DFT results

According to N12, hexagonal AlScGa (space group P63/mmc) (lattice parameters set to MgScGa values) has a D(E) averaged from about 0.2 eV below to about 0.2 eV above E_F of 0.722 states/eV per atom.
According to MGGAC, orthorhombic RuB2 ((010)-plane biaxial strain: -0.5%) has a D(E) averaged from about 0.2 eV below to about 0.2 eV above E_F of 0.171 states/eV per atom.
At the WC level, tetragonal TiMo2Ru (space group I4/mmm) (lattice parameters set to TiTa2Ru values) shows a D(E) averaged from about 0.2 eV below to about 0.2 eV above E_F of 0.622 states/eV per atom.
At the OFR2 level, L12 Ni3Sn (space group Pm-3m) (+3% biaxial strain in the (001) plane, other dimensions held) shows a D(E) averaged from about 0.2 eV below to about 0.2 eV above E_F of 0.718 states/eV per atom, a Fermi velocity averaged over the Fermi surface of 1.410 10⁵ m/s, a strain energy per atom of 26.21 meV atom⁻¹ and an average of the two in-plane principal stresses (tension taken as positive) of 10.76 GPa.